Calculated properties

RPBE//rev-vdW-DF2 run on the reaction MoF* → Mo* + F* on Mo(110) precovered with 8.9 C per nm², 1.12 nm² cell (remark: this method puts whole depositions too far uphill; the surface itself rearranges; the layer rearranges into a higher form than its reference, and a lower one may exist; the layer rearranges into a lower form than its reference; the layer has a lower arrangement that the search missed; may include a further rebuilding of the surface) finished: ΔE_r (each adsorbed species calculated separately) = -0.40 eV
rev-vdW-DF2//r2SCAN+rVV10 run on bare (0001) face of ruthenium, reaction Ru(tmm)(CO)3 → C7H5O3Ru* + H* (by C-H scission; Ru(tmm)(CO)3 = tricarbonyl(trimethylenemethane)ruthenium) at a full inhibitor layer of butanethiol (bound by BuSH → C4H9S* + ½ H2; 5.7 per nm²), less one molecule per cell,, simulation cell cross-section 1.57 nm² (remark: not checked against measurements) finished: energy of the adsorbed products relative to the separated reactants = 0.15 eV
HSE06 on r2SCAN geometries (VASP) run on InAs (F-43m), As-site Sn at the (111) ISF, -1 charge state, referenced to the corresponding bulk site on the energetically favored side of the polar fault (remark: not checked against measurements; uncertain by about 0.005 eV from the potential step across the fault) finished: E_site (hexagonal stacking, 0.4 Å from the fault midplane toward the anion face) = 0.019 eV, relative energy of the site with local hexagonal stacking 3.1 Å from the fault midplane on the cation-face side = 0.029 eV, segregation energy E_seg (negative if favorable) in locally cubic stacking, 4.0 Å from the fault center on the anion-face side = 0.005 eV
binary-encounter-Bethe (BEB) theory on Hartree-Fock orbitals with an ωB97M-V threshold run on gaseous GaEt, name: ethylgallium (remark: not checked against measurements) finished: Maxwellian EII rate coefficient at kT_e = 2 eV = 7.4e-16 m³/s, Maxwellian EII rate coefficient at kT_e = 3 eV = 3.9e-15 m³/s, Maxwellian EII rate coefficient at kT_e = 5 eV = 1.8e-14 m³/s, Maxwellian EII rate coefficient at kT_e = 10 eV = 7.7e-14 m³/s
ωB97M-V/SMD//B3LYP-D4 with no outer waters run on [Cu(C2H8N2)(H2O)]+ in water, distorted trigonal planar, singlet, ligand bound by 2 amine N; ligand, in any protonation state: ethylenediamine finished: net atomic charge of copper from intrinsic atomic orbitals = 0.72 e, intrinsic atomic orbital charge on the ethylenediamine ligand = 0.19 e, OH2 ligand group charge from intrinsic atomic orbital analysis = 0.09 e, intrinsic atomic orbital (IAO) charge of the most positive hydrogen = 0.438 e
DFT (r2SCAN) run on Σ9 (111)/(-1-15)[1-10] asymmetric tilt grain boundary in rock-salt TiC (remark: not checked against measurements) finished: separation energy per unit area with respect to the crystal's relaxed free surfaces = 6.77 J/m², bulk cleavage energy on the grain boundary planes = 8.97 J/m²
rev-vdW-DF2//r2SCAN+rVV10 run on HCl/SiO2(0001) (α-quartz, 2.8 molecules nm⁻² adsorbed on the clean siloxane-bridged surface), removal of one surface atom as SiCl4(g), 1.44 nm^2 surface supercell (remark: not checked against measurements; a rebuilt layer, which a real surface needn't reach; an upper bound) finished: minimum removal energy over the sites sampled, any ligands coming from the surface = 5.69 eV
TASK run on H_i close to the Si(001)–Si4O5N2 boundary, 0.9 Å into Si from interface 1, 1 N bond(s) at q = +1, 1 Si bond(s) at q = -1 (remark: one site in one model; a lower state of another sort isn't counted; its depth differs with its charge; the same calculation in HSE06 missed its lab check) finished: effective U for charge state 0 = -1.07 eV
DFT (r2SCAN) run on 4H-SiC (P63mc), Al on Si's site next to interstitial F, 4H polytype, charge 0, Cs symmetry, local vibrational mode: the 3rd highest of 4, mostly of atoms other than the defect's F and Al, in a phonon gap finished: fractional contribution to the mode kinetic energy from a C neighbour 2.36 Å away from the Al of the defect = 0.59, fractional contribution to the mode kinetic energy from a Si neighbour 2.64 Å away from the Al of the defect = 0.06, fractional contribution to the mode kinetic energy from a C neighbour 1.96 Å away from the Al of the defect = 0.04, fractional contribution to the mode kinetic energy from a C neighbour 1.92 Å away from the Al of the defect = 0.03, fractional contribution to the mode kinetic energy from a C neighbour 1.93 Å away from the Al of the defect = 0.03
transition-state theory on r2SCAN+rVV10 run on bare Ge(100), with buckled dimers (p(2×2)), SiH2Cl2 adsorbed, 1.28 nm² cell finished: Arrhenius activation energy E_a,des for desorption of the intact molecule, T = 250 °C = 0.41 eV, lg(A/s⁻¹) for desorption of the undissociated molecule, T = 250 °C = 16.0, base-10 logarithm of the rate constant for desorption of the intact molecule in s⁻¹ at 150 °C = 11.1, base-10 logarithm of the rate constant for desorption of the intact molecule in s⁻¹ at 250 °C = 12.1, base-10 logarithm of the rate constant for desorption of the intact molecule in s⁻¹ at 350 °C = 12.7, base-10 logarithm of the rate constant for desorption of the intact molecule in s⁻¹ at 450 °C = 13.1
LC-ωPBE-D3(BJ)/SMD//B3LYP-D4 with no outer waters run on the aqueous conversion of [Ag(H2O)5]⁺ (trigonal bipyramidal, singlet) to [Ag(H2O)4]⁺ (tetrahedral, singlet), balanced by liquid water (remark: not checked against measurements; a structure keeps a stray imaginary mode) finished: standard Gibbs free energy change at 25 °C = -5.5 kJ mol⁻¹
DFT (r2SCAN) run on monoclinic HfO2 (P21/c), P_O, at the O site with 3 Hf neighbors (average distance 2.08 Å), spin moment 1 μB in the +2 charge state and 0 μB in the +1 charge state, with the +1 charge state in a metastable structure (remark: it has rearranged away from the named sites; one charge is never the lowest (negative U)) finished: mass-weighted displacement ΔQ between charge states +2 and +1 = 2.34 amu^½ Å, peak atomic displacement for the +2/+1 charge-state pair = 0.19 Å
DFT (r2SCAN) run on non-crystalline InGaZnO4, O atom (bonded to 2 In and 2 Zn; 3.37 Å from the defect) at an O vacancy (charge +2; the missing O was bonded to 2 In, 1 Ga and 1 Zn; nearest metals In at 2.3 Å, In at 2.3 Å, Zn at 2.5 Å, Ga at 2.9 Å and Ga at 3.2 Å) (remark: not checked against measurements; a learned potential made the glass; without the cell's charged background, about 0.2 eV higher per unit of positive charge; with the core hole its sign may differ) finished: initial-state O 1s core-level shift (CLS) from the mean O binding energy in the defect-free film = 0.70 eV, O 1s BE shift (initial state only, same atom, defective minus pristine) = 0.12 eV
PBEsol with a finer k-mesh on r2SCAN+rVV10 geometries run on orthorhombic (Pca2_1) Hf0.5Zr0.5O2(111) ferroelectric capacitor with Ru(0001) electrodes at zero bias, 6 cation planes thick, ordered alloy, hcp Ru strained to fit the film, abrupt single-domain model, polarization counted from cubic fluorite, with 1/2 H added for each outermost cation at its top interface (remark: not checked against measurements) finished: energy difference between polarization states (up minus down) = -0.20 J/m²
DFT (r2SCAN) run on Ir (Fm-3m), unsupported (111) film with a thickness of 1.33 nm, made, 6 monolayers finished: DOS at E_F = 1.08 states/(eV atom)
HSE06 on r2SCAN geometries run on amorphous phase of In-Ga-Zn-O with 1:3:2 cation stoichiometry, O atom (neighbours Ga at 1.89 Å (which has 4 O), Ga at 1.90 Å (4 O), Zn at 2.26 Å (5 O), In at 2.37 Å (4 O); 2.73 Å from the defect) at an O vacancy (charge +1; the missing O was bonded to 1 In and 2 Ga; nearest metals In at 2.1 Å, Ga at 2.1 Å, Ga at 2.8 Å, Ga at 3.2 Å and Ga at 3.3 Å) (remark: a learned potential made the glass; it may ionize in a larger cell; this form is never the stable one in HSE06) finished: N_s↑ − N_s↓ in the atom's PAW sphere = 0.018 electrons, p-orbital spin population in the atom's PAW sphere = 0.057 electrons